| compound | symmetry | case | functional | N(E) within ~0.2 eV of EF [states/eV per atom] |
|---|---|---|---|---|
| yttrium zinc selenide (Y₆ZnSe₅) | C2/m, #12 | (0 1 0) slab, 12.1-Å-thick slab | r2SCAN meta-GGA | 0.432 |